We ran B3LYP on Sr2OTe [P4/nmm] (at 6 GPa) and found that its theoretical smallest valence-to-conduction band gap at the same k-point is 3.105 eV and its 50th-percentile optical transition energy is 7.402 eV.
We ran Stillinger-Weber (force field) on Cd6S2SeTe3 [P3m1] (-2.4% biaxial strain in the (10-10) plane, other dimensions held) and found that its strain-induced change in total energy is 12.80 meV/atom and its avg. in-plane stress (+ = tension) is -3.000 GPa.
We ran PET-MAD-S 1.6 (machine-learned potential) on inverse spinel magnesium orthotitanate [Imma] ((001)-plane biaxial strain: -1.5%) and found that its volume is 11 Å³ per atom.
When γ-nitrogen is calculated with vdW-DF-C09, the conduction-band effective mass is 1.21 mₑ.
We ran SevenNet-l3i5 (machine-learned potential) on Nb2VC [P63/mmc] and found that its lowest q = 0 optical phonon frequency ν_opt (minus sign if imaginary) is 42.43 cm⁻¹.
We ran DFT (r2SCAN) on Mo2VSi3C6 [P3m1] (+2% uniaxial deformation along [1-100]) and found that its average transverse strain is -0.510 %.
When Ir4Ti3Mg [R-3m] is calculated with DFT-PBEsol (remark: doubtful: the cell is unstable against strain in DFT), the second-order elastic constant C11 is 277.0 GPa, the second-order elastic constant C12 is 215.2 GPa, the second-order elastic constant C13 is 137.2 GPa, the second-order elastic constant C33 is 360.2 GPa and the second-order elastic constant C44 is -56.74 GPa.
When In4AuLiLa2 [Amm2] is calculated with hybrid DFT (HSE06), the formation energy per atom is -0.6 eV/atom.
We ran hybrid DFT (HSE06) on TiSb3P [Pm] (+1% uniaxial deformation along [010]) and found that its volume is 24 Å³ per atom.
When PdFeP [P4/nmm] is calculated with rVV10, the electronic density of states near the Fermi level (within about 0.2 eV) is 1.033 states/eV per atom, the spin polarization near the Fermi level is -12.13 %, the G_H is 45.21 GPa, the Young's modulus (Voigt–Reuss–Hill average) is 123.9 GPa, the second-order elastic constant C11 is 218.3 GPa and the second-order elastic constant C12 is 90.95 GPa.
When Sn2WS2Se4 [P3m1] (external pressure of 3 GPa) is calculated with rev-vdW-DF2, the reflectivity R(λ = 589 nm) is 35.64 %, the refractive index n (λ = 589 nm) is 3.681, the optical extinction coefficient at a wavelength of 589 nm is 0.984, the refractive index n (λ = 193 nm) is 1.677 and the optical extinction coefficient at a wavelength of 193 nm is 2.458.
We ran DFT (r2SCAN) on strontium zirconium selenide [Pnma] (-0.5% uniaxial deformation along [001]) and found that its hole effective mass (harmonic mean over directions) is 0.386 mₑ, its strain-induced change in total energy is 0.123 meV/atom and its σ_uniaxial (tensile > 0) is -0.292 GPa.
When InHg2CuS4 [Cm] is calculated with DFT (LDA), the theoretical energy band gap is 0.0 eV.
When a 2D sheet of Mo2S2SeTe (in-plane ε_xx = ε_yy = +1.6%) is calculated with HSE12s, the absorptance of the freestanding film at 589 nm is 5.884 % and the absorptance of the freestanding film at 193 nm is 14.40 %.
When ZnCd2Mg2Se5 [Cm] is calculated with hybrid DFT (HSE06), the theoretical energy band gap is 2.4 eV.
We ran DFT (r2SCAN) on Cd2Zn2SSe2Te [Amm2] and found that its theoretical smallest valence-to-conduction band gap at the same k-point is 0.850 eV.
When Cd3Au8 [C2/m] (lattice fixed to that of Au8Ag3) is calculated with DFT (r2SCAN), the average nearest-neighbor distance is 2.890 angstrom and the average Cd-site bond length (12 nearest neighbors) is 2.913 angstrom.
We ran rSCAN on Nb2SiC [P63/mmc] (lattice fixed to that of Nb2AlC) and found that its electronic density of states near the Fermi level (within about 0.2 eV) is 0.542 states/eV per atom.
We ran DFT-PBEsol on Fe6O [P-31m] (remark: doubtful: the cell is unstable against strain in DFT) and found that its second-order elastic constant C11 is 193.9 GPa, its second-order elastic constant C12 is 192.5 GPa, its second-order elastic constant C13 is 67.13 GPa, its second-order elastic constant C33 is 180.2 GPa and its second-order elastic constant C44 is 1.36 GPa.
We ran BLYP on Sn2Pb3SSe4 [R3m] and found that its theoretical smallest valence-to-conduction band gap at the same k-point is 0.231 eV.
We ran DFT-PBEsol on Lu2AsTe [P3m1] and found that its formation energy per atom is -1.4 eV/atom.
We ran DFT (LDA) on C5H5BrClN [Pca21] (external pressure of 2 GPa) and found that its theoretical energy band gap is 2.6 eV.
When PtI2Br [C2/c] (-2% biaxial strain in the (001) plane) is calculated with hybrid DFT (HSE06), the volume is 35 Å³ per atom.
We ran DFT (r2SCAN) on HgCd5S3TeSe2 [Cm] ((001)-plane biaxial strain: -0.8%) and found that its strain-induced change in total energy is 0.846 meV/atom and its avg. in-plane stress (+ = tension) is -0.516 GPa.
When MoHf4Si3C8 [P3m1] is calculated with PET-OMat-S (machine-learned potential), the G_H is 31.93 GPa, the Young's modulus (Voigt–Reuss–Hill average) is 89.93 GPa, the second-order elastic constant C11 is 252.3 GPa, the second-order elastic constant C12 is 112.7 GPa, the second-order elastic constant C13 is 106.7 GPa and the second-order elastic constant C33 is 317.2 GPa.
We ran PET-MAD-S 1.6 (machine-learned potential) on Ta4V3 [P6/mmm] (remark: without LO-TO splitting) and found that its maximum zone-center phonon frequency (no LO-TO splitting) is 252 cm⁻¹.
When Sr3Mg3SeTeS4 [C2] is calculated with PET-MAD-S 1.6 (machine-learned potential), the lowest q = 0 optical phonon frequency ν_opt (minus sign if imaginary) is 58.32 cm⁻¹.
When In3GaAsSb3 [R3m] (-1.6% biaxial strain in the (10-10) plane) is calculated with BEEF-vdW, the strain-induced change in total energy is 4.108 meV/atom and the avg. in-plane stress (+ = tension) is -1.224 GPa.
We ran MACE-MPA-0 (machine-learned potential) on PbHfMg2 [P4/mmm] (remark: without LO-TO splitting) and found that its maximum zone-center phonon frequency (no LO-TO splitting) is 243 cm⁻¹.
When Ac2SeTeF2 [P-3m1] is calculated with hybrid DFT (HSE06), the theoretical smallest valence-to-conduction band gap at the same k-point is 2.274 eV, the G_H is 40.37 GPa, the Young's modulus (Voigt–Reuss–Hill average) is 102.6 GPa, the second-order elastic constant C11 is 142.4 GPa, the second-order elastic constant C12 is 64.38 GPa and the second-order elastic constant C13 is 41.20 GPa.
When lithium arsenate [P-43n] ((001)-plane biaxial strain: -3%) is calculated with DFT (r2SCAN), the volume is 10 Å³ per atom.
When W4Hf5 [P-3m1] is calculated with DFT-PBEsol, the volume is 18 Å³ per atom.